DFT results

Within optB88-vdW, a (100)-oriented VWRu surface in P4/nmm, No. 129 (t_film = 6.1 Å) (remark: doubtful: it includes the strain energy of another functional's geometry) is found to have an E_surf of 3.28 J/m^2.
Within AM05, a neutral Si-on-Ni antisite (Si_{Ni}) in Hf2TiNi4Si4 in Immm, No. 71 (33-atom simulation cell) is found to have an electronic DOS in a window of about ±0.4 eV centered on the Fermi energy of 0.476 states/eV per atom.
Within PET-OMat-S (machine-learned potential), a (010)-oriented La3Au4Sn2 surface in C2/m, No. 12 (t_film = 7.0 Å) is found to have an E_surf of 0.92 J/m^2.
Mg-site Sc (Sc_{Mg}) in MgPt3O6 in Cmmm, No. 65 (1 out of 4) was studied in DFT-r2SCAN, where its unit cell dimension a equals 7.050 Å, its b-axis length equals 9.904 Å, its cell parameter along the c axis equals 3.245 Å, its average distance from the impurity site to the 8 nearest atoms equals 2.270 Å and its change in average atomic volume equals 1.127 %.
Within DFT-r2SCAN, Ag3In in C2/m, No. 12 is found to have an electronic DOS in a window of about ±0.4 eV centered on the Fermi energy of 0.297 states/eV per atom.
Within DFT-r2SCAN, the neutral N vacancy (V_{N}) (site 3 of 4) in Zr8CN7 in P4/mmm, No. 123 (32-atom simulation cell) is found to have a mean outward relaxation of the nearest neighbours around the defect of 0.036 Å and a maximum change in position of a host atom of 0.039 Å.
Within HISS+SOC, a (100)-oriented Sr4PbSe5 surface in I4/m, No. 87 (t_film = 14.7 Å) is found to have a theoretical band gap Eg of 2.12 eV.
Si-site Na (Na_{Si}) in orthorhombic BeSiN2 (1 out of 8) was studied in DFT-PBEsol, where its theoretical max. energy gap near EF equals 4.197 eV and its theoretical occupied-unoccupied gap equals 0.157 eV.